First-principles data

LAK on r2SCAN geometries gives a Ga atom (bonded to 4 O; 2.63 Å from the defect) at an O vacancy (charge 0; the missing O was bonded to 1 Ga and 3 Zn; nearest metals Zn at 1.5 Å, Zn at 1.6 Å, Zn at 1.6 Å, Ga at 2.6 Å and Zn at 3.2 Å) in amorphous Ga-Zn oxide (Ga:Zn = 1:5) (remark: such values missed their lab check; a learned potential made the glass) a NQCC C_Q for Ga-71 of -18.5 MHz. PBEsol ΔSCF on r2SCAN+rVV10 geometries gives a Si atom (in C8H21N2Si; bonded to H and 2 N, and to Si of the surface) of reacted SiH2(NHtBu)2 (split into C8H21N2Si (on Si) and H (on Si)) on bare Si(100) in the p(2×2) buckled-dimer reconstruction (surface coverage 0.42 nm⁻²) (remark: not checked against measurements; other products may be lower) a core-level Si 2p3/2 binding-energy shift (relative to Si bonded to 2 H and 2 N in gaseous SiH2(NHtBu)2) of -0.13 eV. r2SCAN ΔSCF on r2SCAN+rVV10 geometries gives a surface Hf atom (bonded to 3 O and 3 F, and to P of the adsorbate; 2.7 Å below the adsorbate-free surface's top heavy atom) beside intact adsorbed PH3 on amorphous HfO₂ with 6.7 F atoms/nm² (surface coverage 0.84 nm⁻²) (remark: its lab check passed, but had no case like this; one small patch, and a learned potential made the glass; the surface is metastable, as it has a lower form; a bond of the surface opens; less sure for a transition metal in a compound) a Hf 4f7/2 chemical shift referenced to the substrate's own Hf 4f7/2 line of 0.59 eV, an initial-state Hf 4f7/2 chemical shift referenced to the substrate signal of 0.47 eV and a Hf 4f7/2 XPS shift due to final-state effects, measured from the substrate's own peak of 0.12 eV. LAK on r2SCAN geometries gives an In atom (bonded to 7 O; 2.88 Å from the defect) at interstitial H (charge +1; as a hydroxyl; nearest metals Zn at 2.5 Å, In at 2.5 Å, Ga at 2.7 Å, In at 2.7 Å and In at 2.9 Å) in non-crystalline In–Ga–Zn oxide with [In]:[Ga]:[Zn] = 2:1:1 (remark: such values missed their lab check, which had only other elements; a learned potential made the glass; includes a lasting rearrangement of the glass) a quadrupole coupling constant C_Q of ¹¹⁵In of -166 MHz. HSE06 on r2SCAN geometries gives an additional antimony atom in the amorphous La₂O₃ matrix (charge q = +3, EF − E_VBM = Eg/2, mean of the per-cell minimum-energy sites) (remark: not checked against measurements; a learned potential made the glass; the glass settled further in some cells; this method may prefer other sites) a solution energy (atomic Sb reference) of -3.49 eV. ωB97X-D3(BJ) gives the transition state of the gas-phase reaction Ru(C2H5)Cp(CO)2 + Si(NH2)(OSiH3)3 → Ru(NH2)Cp(CO)2 + Si(OSiH3)3(CH2CH3) (singlet path; second reactant: a molecular model of an amino group on oxide; surface modeled: silicon oxynitride) a Ru···C separation in the bond undergoing cleavage of 3.01 Å, a Mayer bond order (MBO) of the Ru–C bond being broken of 0.10, a Si···N separation in the bond undergoing cleavage of 1.78 Å, a Mayer bond order (MBO) of the Si–N bond being broken of 0.97, an interatomic distance R(Ru-N) of the incipient bond of 2.95 Å and a Mayer bond order of the forming Ru-N bond of 0.15. PBEsol on HSE06 geometries gives the (S_P–V_Ga) defect complex in GaP (gallium monophosphide) (charge 0, spin 1, about C3v symmetry, nucleus: P with 3 Ga at 2.34 to 2.36 Å, with the most spin, mean of 3 alike) (remark: the isotropic part lacks core polarization; in a test radical the isotropic part was over 25% off the all-electron value) a ³¹P isotropic hyperfine interaction a_iso of 190 MHz and a dipolar ³¹P hyperfine coupling T (A∥ = A_iso + 2T) of 58.4 MHz. r2SCAN with semicore states gives an O atom (bonded to 2 In and 1 Ga at 1.85 to 2.14 Å) in non-crystalline In–Ga–Zn oxide with [In]:[Ga]:[Zn] = 1:4:1 (melt-quench model no. 5, without defects) (remark: such values missed their lab check; a learned potential made the glass; the sign means little, as η is near 1) a ¹⁷O NMR quadrupolar coupling parameter C_Q of 5.25 MHz. PBEsol on r2SCAN geometries predicts that an additional gold atom in the amorphous MoN matrix (relaxation started from the biggest holes in the network, averaged over sites) (remark: the same calculation in r2SCAN missed its lab check; a learned potential made the glass; other atoms move most in some hops; single hops understate the barrier to diffusion) has a lowest single-hop migration barrier of 1.91 eV and a transition-state solution energy for the easiest hop, relative to bulk gold of 3.38 eV. DFT-r2SCAN predicts that Mg at the Mo(110)/N-terminated wurtzite AlN(0001̄) coincidence interface (areal solute density 1/0.84 nm⁻², commensurate 6:5 surface cells, θ = 19.5°, ε(AlN) = 1.4%, -0.6%) (remark: this method missed its lab check; an idealized interface, with no sites tried inside the AlN) has a Rice-Wang change in cleavage work per impurity atom (negative when embrittling), impurity left on the Mo side of the cleaved interface of -0.12 eV and a Δ(2γ_int), solute on the Mo fracture surface of -0.02 J/m2. PBEsol on r2SCAN geometries predicts that an extra Y atom in amorphous TiSi (relaxed from the largest voids, mean over sites) (remark: not checked against measurements; a learned potential made the glass) has a solution energy relative to bulk Y of 0.09 eV. PBEsol on r2SCAN geometries gives Pd_Cu substitutional defect in amorphous Cu₅₀Zr₅₀ (mean value over the sites sampled) (remark: not checked against measurements; a learned potential made the glass; some hops end in hardly any well; sites were chosen for an easy hop of the host's atom) a migration barrier into a neighboring Cu vacancy of 0.77 eV. ωB97M-V//ωB97X-D3(BJ) predicts that the gas-phase dissociation NbCl5(thf)⁻ → NbCl5⁻ + THF (thf: tetrahydrofuran) (remark: not checked against measurements) has a dissociation energy D_0 of 0.67 eV. DFT-r2SCAN predicts that a Ga atom (bonded to 4 O; 3.08 Å from the defect) at interstitial H (charge -1; as H on metal; nearest metals Ga at 1.6 Å, Ga at 2.0 Å, Ga at 3.1 Å, Ga at 3.6 Å and Ga at 3.6 Å) in amorphous Ga₂O₃ (a-Ga₂O₃) (remark: such values missed their lab check; a learned potential made the glass; usually not the lowest form at this charge) has a NQCC C_Q for Ga-71 of -20.7 MHz and an electric field gradient asymmetry parameter of 0.84. RPBE ΔSCF on r2SCAN+rVV10 geometries predicts that a surface Co atom (bonded to 9 Co, and to 2 C of the adsorbate; 0.2 Å above the adsorbate-free surface's top heavy atom) beside the adsorbed product of the step ZnEt* → Zn* + Et* (earlier: ZnEt2 dissociates at its bond to Et) on clean (0001) surface of cobalt (surface coverage 1.19 nm⁻²) (remark: its lab check passed, but had no case like this; the product may have lower forms; about the mean of a spin-split line) has a Co 2p3/2 chemical shift referenced to the substrate's own Co 2p3/2 line of -0.14 eV. HSE06 on r2SCAN geometries gives a Zn atom (bonded to 4 O; 3.56 Å from the defect) at an O vacancy holding two H (charge +2; as one H on metal and a hydroxyl; the missing O was bonded to 1 Ga and 3 Zn; nearest metals Zn at 1.7 Å, Zn at 2.0 Å, Zn at 2.9 Å, Ga at 3.0 Å and Zn at 3.1 Å) in a-GaZnO (Ga:Zn = 1:2) (remark: such values missed their lab check; a learned potential made the glass; includes a lasting rearrangement of the glass; the sign means little, as η is near 1) a ⁶⁷Zn quadrupole coupling constant (C_Q) of 18.4 MHz. DFT-PBEsol predicts that the band of the antisymmetric C-H stretch of CH3 bonded to N (the 3rd highest in wavenumber of 3 such; 4 modes per cell) at the reacting site after the step O-H* + Hf(NEtMe)4 → O-Hf(NEtMe)3* + HNEtMe on Ge(100)-(2×1) with 0.5 ML OH and 0.5 ML H (one of each on every dimer, OH all on one side of the row) (1.3 nm² per periodic cell) (remark: not checked against measurements; the product may have lower forms) has an IR intensity per cell with the field normal to the surface of 9.4 km/mol. DFT-r2SCAN gives a Zn atom (bonded to 4 O; 3.90 Å from the defect) at an O vacancy (charge +2; the missing O was bonded to 4 In; nearest metals In at 2.3 Å, In at 2.5 Å, In at 2.7 Å, In at 2.8 Å and Zn at 3.1 Å) in a-InZnO (In:Zn = 1:1) (remark: such values missed their lab check; a learned potential made the glass; includes a lasting rearrangement of the glass; the sign means little, as η is near 1) a ⁶⁷Zn quadrupole coupling constant (C_Q) of 12.7 MHz and an electric field gradient asymmetry parameter of 0.98. DFT-r2SCAN gives the (Hf_Al–O_N) defect complex in AlN (aluminium nitride) (q = -1, point group Cs) an average distance between the defect O atom and 2 neighboring Al atoms of 1.784 Å and a total spin moment m_spin of 1 Bohr magnetons. harmonic transition-state theory on rev-vdW-DF2 predicts that the surface step Al(CH₃)₃(ads) → Al(CH₃)₂(ads) + CH₃(ads) on Al/Co-terminated CoAl(110) with a preadsorbed CO coverage of 6.6 nm⁻² (slab cell with a surface area of 0.91 nm²) (remark: this method missed its lab check on clean surfaces' barriers; the layer rearranges into a higher form than its reference, and a lower one may exist; no saddle, as the path falls straight to the products; DFT didn't follow the whole path) has a log₁₀(k_−1/s⁻¹), reverse step, per site with θ = 1 for each reacting adsorbate, T = 300 °C of 2.1 and a log10(reaction probability per collision from the gas) at 300 °C, site blocking by the layer ignored of -2.0. DFT-HSE06 gives near-interfacial O_i defect in an a-Al₂O₃/a-In₃GaZn₂O₈ stack (interface 1, 2.4 Å into a-In₃GaZn₂O₈, bonds to 2 Ga + 1 O (q = +2) and to 2 Ga + 1 Zn (q = -2)) (remark: one site in one model; the defect moves or rebonds away from this site) a M_tot (spin) for charge state 0 of 0.00 Bohr magnetons, a closest-neighbor bond length of the O atom, to Ga, charge state 0 of 1.794 Å and a Q(O) from IAO analysis, charge state 0 of -0.89 e. harmonic transition-state theory on optB88-vdW//rev-vdW-DF2 gives the surface step H₂O* + F* → HF* + OH* on the Al/Cu-terminated (101) surface of θ-CuAl₂ (remark: the same calculation in rev-vdW-DF2 missed its lab check on barriers; a lower minimum lies just before the saddle) a log₁₀(k1/s⁻¹), forward step, per site with θ = 1 for each adsorbed reactant, T = 200 °C of 6.5, a log₁₀(k1/s⁻¹), forward step, per site with θ = 1 for each adsorbed reactant, T = 300 °C of 7.8 and a log₁₀(k1/s⁻¹), forward step, per site with θ = 1 for each adsorbed reactant, T = 400 °C of 8.7. DFT (LDA) gives Ca/Ta co-substituted Pca2₁ HfO₂ (Ca on 3.12% of cation sites, Ta on 6.25% of cation sites) (unstressed, one Hf₂₉Ta₂CaO₆₄ SQS, uniform polarization inversion, SA-type oxygen displacement across the cation planes, Pbcm structure on the path) (remark: not checked against measurements) a ferroelectric switching energy barrier of 161.1 meV per formula unit, a ΔE(reversed − initial), same dopant site occupancy of 0.1 meV per formula unit and a ferroelectric polarization Ps along c, half of the total reversal 2P_s of 67.3 μC/cm². DFT-r2SCAN gives the (Al_Sc–F_O) defect complex in cubic scandium sesquioxide in Ia3̄ (charge 0, C1 symmetry, atom: the defect's F, with 1 Al, 3 Sc and 2 O as neighbours) a highest local vibrational mode (LVM) frequency with only this atom allowed to move of 390 cm^-1, an Einstein wavenumber along the intermediate principal axis (all other atoms fixed) of 293 cm^-1 and a single-atom vibrational frequency in the softest direction with all other atoms frozen of 245 cm^-1. HSE06 on r2SCAN geometries gives oxygen impurity on a carbon site at a pure-edge Lomer dislocation in C (carbon) in Fd3̄m (Burgers vector 1/2⟨110⟩, line along ⟨110⟩, glide plane (001), core structure: 5/7 ring, one defect per 10.1 Å of line) (remark: not checked against measurements; the crystal between the cell's cores is strongly sheared) a (+2/+1) transition level above the bulk valence band maximum for the defect in bulk material of 0.30 eV, a (+1/0) transition level above the bulk valence band maximum for the defect in bulk material of 2.06 eV, a (0/-1) transition level above the bulk valence band maximum for the defect in bulk material of 4.11 eV and a (-1/-2) transition level above the bulk valence band maximum for the defect in bulk material of 5.13 eV. LAK on r2SCAN geometries predicts that an H atom (neighbours In at 1.82 Å (which has 4 O), In at 1.89 Å (3 O); nearest O at 2.65 and 2.82 Å) at an O vacancy holding two H (charge 0; as two H on metals; the missing O was bonded to 4 In; nearest metals In at 1.7 Å, In at 2.4 Å, In at 2.4 Å, In at 2.8 Å and Zn at 3.7 Å) in a-InZnO (In:Zn = 2:1) (remark: such values missed their lab check, which had only other elements; a learned potential made the glass; includes a lasting rearrangement of the glass) has a nuclear quadrupole coupling constant C_Q of ²H of 0.062 MHz and an electric field gradient asymmetry parameter of 0.28. DFT-r2SCAN gives the (Mn_Ga–Beᵢ) defect complex in GaN (gallium mononitride) (most favourable atomic arrangement for each defect charge) (remark: the pair may not be bound; not checked against measurements) a trace of the relaxation volume tensor for q = +3, EF at the VBM of 8.8 Å³, a relaxation volume (charge state +3, electron reservoir at the CBM) of 26.0 Å³, a strain derivative of the defect formation energy, dE_f/dε, for biaxial tension in the (001) plane, q = +3, EF at the VBM of -230 meV/%, a strain derivative of the defect formation energy for uniaxial stress along [100] (tensile strain positive), charge state +3, EF at the VBM, minimum over defect orientations of -96 meV/% and a maximum strain derivative of the defect formation energy over orientations, uniaxial tension along [100], charge state +3, Fermi level at the VBM of -41 meV/%. HSE06 ΔSCF on r2SCAN+rVV10 geometries gives a surface O atom (bonded to H and Zr; accepting an H bond from O; 0.4 Å above the adsorbate-free surface's top heavy atom) beside intact adsorbed SiH(NMe2)3 on hydroxylated monoclinic ZrO2(-111), with 4.5 bridging OH per nm² (coverage 0.75 per nm²) (remark: its lab check passed, but had no case like this; a bond of the surface opens) an O 1s core-level binding energy (CLBE, from the surface's pre-adsorption vacuum level, aligned to one measured peak) of 535.33 eV and an O 1s chemical shift referenced to the substrate's own O 1s line of 0.70 eV. ωB97M-V/SMD//B3LYP-D4 gives the aqueous cleavage of the Si-N bond of SiF3-N(CH3)2 (a cluster model of SiCN) by water (helped by H3PO4) (3 further explicit waters, etchant at 1 mol/L, associative path) (remark: this method missed its lab check; the change with temperature is unreliable; rough, as its top isn't a saddle; ωB97M-V's Si-N barriers are far below those from measured etch rates) an overall free-energy barrier ΔG‡ (80 °C, largest climb from the reactants or any earlier minimum) of 60.3 kJ/mol, a log10(k_Eyring/s⁻¹) per bond at 80 °C with 1 mol/L etchant of 3.9, an overall free-energy barrier ΔG‡ (160 °C, largest climb from the reactants or any earlier minimum) of 58.4 kJ/mol and a log10(k_Eyring/s⁻¹) per bond at 160 °C with 1 mol/L etchant of 5.9. LAK + Boltzmann transport with a constant mean free path gives Cd₂La₃As₆ in C2/m (r2SCAN-optimized geometry with lattice parameters b < c < a) (remark: not checked against measurements) an orbital MR (B ⊥ I, Bλ = 100 T nm, three-axis average) of 4.7 %, an orbital MR (B ⊥ I, Bλ = 1000 T nm, three-axis average) of 120 %, a longitudinal Lorentz-force magnetoresistance Δρ/ρ0 (three-axis mean, B × mean free path = 100 T nm) of 4.2 % and a longitudinal Lorentz-force magnetoresistance Δρ/ρ0 (three-axis mean, B × mean free path = 1000 T nm) of 77 %. ωB97X-D3(BJ) predicts that the gas-phase ligand exchange Ga(C2H5)F2 + Zn(C2H5)2 → Ga(C2H5)2F + Zn(C2H5)F has a Ga-C bond length in the first product (bond formed by the reaction) of 1.96 Å, a Mayer bond order between the newly bonded Ga and C atoms in the first product of 1.03, a charge on Ga in the first product from Hirshfeld population analysis of 0.57 e, a new Zn–F bond length in the second product of 1.76 Å, a BO_Mayer(Zn–F) of the new bond in product 2 of 0.79 and a partial atomic charge of zinc in the second product (Hirshfeld method) of 0.56 e. G0W0@ωB97X-D3(BJ)//ωB97X-D3(BJ) gives gaseous AlH(NEtMe) (name: (ethylmethylamido)hydridoaluminium) (remark: not checked against measurements) an IE of occupied level 13, numbered from the top with degenerate levels merged of 19.7 eV, an IE of occupied level 14, numbered from the top with degenerate levels merged of 21.4 eV, an IE of occupied level 15, numbered from the top with degenerate levels merged of 24.1 eV and an IE of occupied level 16, numbered from the top with degenerate levels merged of 27.4 eV.